## ZrSSe, 2D sheet
PBE results
IP: 5.86 eV

## ordered Zn0.5Hg0.5Br2, 2D sheet, +1.2% biaxial strain in its plane
PBE+D4 results
IP: 6.84 eV

## AlIn4GaTe3Se3, 2D sheet, -0.75% biaxial strain in its plane
rSCAN results
remark: doubtful
IP: 5.79 eV

## BiSbTe3, 2D sheet
HSE06@PBE results
IP: 5.45 eV

## HfS2, 2D sheet
PBEsol results
IP: 6.33 eV

## GeS, 2D sheet, +1.5% uniaxial strain along a shortest lattice vector
PBE+D3 results
IP: 5.10 eV

## ScSbS3, sheet
PBEsol+SOC results
remark: doubtful
IP: 5.48 eV

## InS, 2D sheet, +0.8% uniaxial strain in its plane, at right angles to a shortest lattice vector
PBEsol results
IP: 6.38 eV

## Ti2N2FBr, 2D sheet, +1.5% biaxial strain in its plane
RPBE results
remark: doubtful
IP: 6.43 eV

## H2ZnO2, 2D sheet
PBE+D3 results
IP: 4.09 eV

## GeSSe, 2D sheet, +3% biaxial strain in its plane
PBEsol results
remark: doubtful
IP: 6.32 eV

## Sn2Ge2SSe3, 2D sheet, +0.5% biaxial strain in its plane
rev-vdW-DF2 results
remark: doubtful
IP: 4.33 eV

## BiSbSe3, 2D sheet
PBEsol+D3 results
remark: doubtful
IP: 5.76 eV

## ZrSnO4, sheet
AM05 results
IP: 8.03 eV

## MoSSe, sheet, -1% biaxial strain in its plane
PBE results
remark: doubtful
IP: 5.99 eV

## MoO2, 2D sheet, +2% biaxial strain in its plane
r2SCAN results
IP: 6.73 eV